First-principles data

Y2In2Se5 [P-3m1] was studied in r2SCAN+rVV10, where its computed band gap equals 0.00 eV.
Within r2SCAN+U, Cr2TiO5(100) [Cmcm, no. 63] is found to have a surface energy of 1.17 J/m2.